Calculations on the (C_N–V_B) defect complex in c-boron nitride (charge 0, spin 1, about C3v symmetry, nucleus: B with 4 N at 1.53 to 1.58 Å, 1.53 Å from the atom with the most spin, mean of 6 alike) with r2SCAN on HSE06 geometries (remark: in a test radical the isotropic part was over 25% off the all-electron value) yield an isotropic ¹¹B hyperfine coupling constant of -9.03 MHz and a dipolar hyperfine coupling T of ¹¹B (A∥ = a_iso + 2T) of 1.37 MHz.
With harmonic transition-state theory on optB88-vdW//rev-vdW-DF2, we obtain for the reaction CH3CH2I* → C2H5* + I* on Ru(0001) precovered with 4.9 I per nm² (1.02 nm² cell) (remark: the same calculation in rev-vdW-DF2 missed its lab check on clean surfaces' barriers; any barrier to entering the layer is left out; further bonds break past the saddle) a log10(sr) at 300 °C, with sr the reactive sticking coefficient without blocking by the layer of -0.1.
With HSE06 + one-dimensional multiphonon theory, we obtain for N on Ge's site next to Sn on Ge's site in diamond-cubic Ge (Fd-3m) (net spin 1 μB at charge 0 and 0 μB at charge -1) (remark: one vibration describes it poorly; from an extrapolated curve; such values missed their lab check badly, and real capture can be far faster) a σp(T = 300 K) for direct multiphonon capture of a hole at a defect of charge -1 of 5.9e-14 cm², a σp(T = 150 K) for direct multiphonon capture of a hole at a defect of charge -1 of 1.4e-13 cm², a σp(T = 450 K) for direct multiphonon capture of a hole at a defect of charge -1 of 3.4e-14 cm², a hole capture coefficient Cp at 300 K by direct multiphonon capture, initial charge state -1 of 1.1e-06 cm³/s and an apparent activation energy Eσ for hole capture at charge -1, from the cross-section near 300 K of -0.03 eV.
With rev-vdW-DF2, we obtain for Ir in place of one Co atom 0.9 Å below the Co/Si-terminated CoSi(100) surface (remark: this method missed its lab check on pure metals) an E_segr from a like site at 4.3 Å depth to this site (negative if exothermic) of -0.52 eV.